First-principles data

the reaction Mo(CH2CHCH2)Cp(CO)2* → MoCp(CO)2* + CH2CHCH2* on Mo(110) precovered with 11.4 H per nm², 1.75 nm² cell
functional: RPBE//rev-vdW-DF2
remark: the path may rise further; only an estimate, as no saddle converged
energy of the transition state relative to the gas-phase reactant: -0.04 eV

gaseous SiF4(C2H4)
functional: PBE0-D3(BJ)
Si-F distance (centre to ligand): 1.564 Å
Si-C distance (centre to ligand): 3.629 Å
intrinsic atomic orbital charge on the central Si: 2.16 e
Bader charge on the central Si: 3.35 e

polar orthorhombic Pca2₁ HfO2 with Y on an Hf site paired with a vacant O site at the 180° domain wall on (010), DW with no tetragonal-mode reversal or polar-layer shift, charge state +1, complex at (0, 0, 0) and (-0.25, -0.25, -0.25) of the nonpolar parent, 3-coordinate O site, 53 Å² of DW per complex
functional: r2SCAN+rVV10
remark: not checked against measurements; uncorrected for its images' field, which can attract the wall; the defect changes its form as the wall passes
size of its energy difference between the two domains: 0.079 eV

Zn at the Σ7 (21-30)[0001] symmetric tilt grain boundary in hcp Ru, dopant on Ru site, 1.64 dopant atoms/nm²
functional: PBEsol + Landauer transport
remark: the same calculation in r2SCAN missed its lab check on pure metals' clean boundaries; may not be converged
specific resistance added to the clean boundary's: 0.133 fΩ m²
specific resistance: 0.713 fΩ m²
mean electron reflection probability: 51.0 %
Landauer conductance per area: 0.7151 ×10¹⁵ S/m²

H-covered 4H-SiC(0001) with bilayer steps, apart from the reacting sites, reaction SiH4(g) → SiH3* + H* (dissociative adsorption) at two neighbouring atoms of a step's edge (bare C and bare C), A = 2.62 nm² per surface cell
functional: r2SCAN+rVV10
remark: its electronic state is in doubt
zero-point correction to the activation barrier (from the adsorbed state): -0.08 eV
zero-point correction to the transition-state energy (relative to the separated reactants): -0.06 eV

CH3N(C)CH2 on Ni-terminated delta-Ni2Si(100) (axes b < a < c)
functional: rev-vdW-DF2
remark: this method missed its lab check
formation energy (against CH4(g), NH3(g) and H2(g)): 3.88 eV

(2×1) Si0.5Ge0.5(100) with one chlorine atom chemisorbed on each atom of the surface dimers, etch step (*Ge)(*Si)(*SiCl)GeCl + HCl(g) → (*Ge)(*Si)GeCl2 + *SiHCl (HCl breaking the Ge-Si dimer bond), at the Ge that starts bonded to Cl at 2.16, Si at 2.41, Si at 2.47 and Ge at 2.44 Å, whose 2.47 Å bond breaks, 1.22 nm² cell
functional: HSE06-D3(BJ)//r2SCAN+rVV10
remark: r2SCAN+rVV10 missed its lab check on barriers; a lower path may exist; one random arrangement of the alloy
activation barrier (from the adsorbed state): 1.95 eV
transition-state energy (relative to the separated reactants): 1.77 eV
reverse barrier: 1.66 eV
overall barrier (largest rise from any state to a later one): 1.95 eV

w-AlN:Sc with Sc at 16.7% of cation sites, (0001) film, 0% biaxial strain, Al40Sc8N48 SQS cell, homogeneous polarization switching via the h-BN-like structure
functional: r2SCAN+rVV10
volume per cation site (at the transition state): 19.46 Å³
c/a ratio (at the transition state): 1.397
calculated band gap (at the transition state): 2.38 eV